Calculated properties

Sr2Ni4SnAs3 [P-4m2], Ga substituting for Sn, 1 in 4 by DFT-r2SCAN -> substitution energy -0.46 eV